At the HISS level, the near-interface V_Si-2H complex at SiO2 on Si0.75Ge0.25(001) coherently strained to Si (within Si0.75Ge0.25, 0.9 Å from interface no. 1) (remark: one site in one model; one charge is only metastable; includes a wider rearrangement of the stack; the same calculation in HSE06 missed its lab check) shows a transition level above valence band of Si0.75Ge0.25 (+1/0) of -1.27 eV.